Simulation summary

Task: estimate the r2SCAN+rVV10 result for H adatom on clean Rh(111) (adsorbate density 1.01 nm^-2).
Answer: shortest adsorbate–surface H–Rh distance 1.83 Å